Q: What does rev-vdW-DF2//r²SCAN+rVV10 give for the reaction O-[C3H9Si]* + HfCl4 → O-HfCl3* + [C3H9Si]Cl at a full inhibitor layer of (dimethylamino)trimethylsilane (bound by SiMe3(NMe2) + H* → SiC3H9* + C2H7N; 3.4 per nm²), less one molecule per cell, on amorphous InGaZnO4 surface bearing 6.9 OH groups per nm² (1.16 nm² periodic slab model) (remark: not checked against measurements; one patch of a glass that a learned potential made; the slab has a lower form)?
A: The transition-state level, with the zero of energy at the separated reactants is 0.70 eV, the activation barrier relative to the adsorbed state is 1.14 eV and the reaction energy to the adsorbed products, relative to the separated reactants is -0.76 eV.

Q: What does CCSD(T)//ωB97X-D3(BJ) give for the gas-phase dissociation Se(NH2)(OiPr) → Se(OiPr) + NH2 (remark: not checked against measurements)?
A: The bond dissociation energy (BDE) at 0 K is 2.56 eV.